Simulation summary

crystal & symmetry & case & method & remark & result \\
\hline
CaAl2Se4 & I422 & (100) surface, 14.9 Å film & SCAN & - & conduction band minimum below the vacuum level 3.1 eV \\
CrSi & P4/nmm & neutral Cr-on-Si antisite, 32-atom cell & PBEsol & - & DOS within ~0.4 eV of E$_{F}$ 0.595 states/eV per atom; spin polarization near E$_{F}$ 3.33 %; total spin moment m$_{s}$ of the cell 0.640 μB; highest spin magnetic moment among all atomic sites 0.512 μB \\
Fe2Pd4SeS3 & Cm & - & HSE06 & - & theoretical energy gap 0.0 eV \\
hexagonal strontium telluride (SrTe) & No. 194 & - & SevenNet-l3i5 (machine-learned potential) & - & isotropic shear modulus μ (Hill approximation) 14.99 GPa; polycrystalline Young's modulus (Hill) 38.58 GPa; C$_{11}$ 45.33 GPa; C$_{12}$ 21.61 GPa; C$_{13}$ 19.60 GPa; C$_{33}$ 60.30 GPa \\
InRhO$_{3}$ perovskite & - & (001) facet, d$_{slab}$ = 10.5 Å & HSE06 & - & surface energy per unit area 1.6 J/m2 \\
Cd2SSe & I-42d & - & HSE06 & - & formation energy -0.7 eV per atom \\
La2S3 & C2/m & neutral S interstitial, 30-atom cell, La-rich & HSE06 & doubtful: it includes the strain energy of another functional's geometry & E$_{form}$ 4.2 eV \\
monoclinic TiMoSe$_{4}$ & No. 12 & nanosheet, 2-layer slab & HSE03 & - & theoretical energy gap 0.0 eV \\